[rVV10] boron nitride (BN) (P-6m2): elastic modulus C44 = 4.88 GPa
[SevenNet-l3i5 (machine-learned potential)] Al2GaScO6 (R3): elastic modulus C44 = 85.20 GPa, polycrystalline Poisson's ratio ν (Hill average) = 0.294, longitudinal wave speed cL in a polycrystal = 8.547 km/s, polycrystalline transverse sound velocity = 4.615 km/s, Debye temperature ΘD from the average sound velocity = 715.7 K
[PET-OMat-S (machine-learned potential)] Ge3C (R3m): elastic modulus C44 = 49.50 GPa
[MACE-MPA-0 (machine-learned potential)] ordered AlSb0.8As0.2 (I-4): elastic modulus C44 = 33.91 GPa, frequency of the highest optical mode at Γ in the computed cell = 295.0 cm^-1